DFT results

LAK on r2SCAN geometries predicts that a Ga atom (bonded to 4 O; 3.38 Å from the defect) at an O vacancy holding one H (charge +1; as H on metal; the missing O was bonded to 2 Ga and 1 Zn; nearest metals Zn at 2.2 Å, Ga at 2.2 Å, Ga at 2.4 Å, Zn at 2.8 Å and Ga at 3.2 Å) in amorphous-phase InGaZnO<sub>4</sub> (remark: such values missed their lab check; a learned potential made the glass) has a ⁷¹Ga quadrupole coupling C_Q (eQV_zz/h) of -15.5 MHz.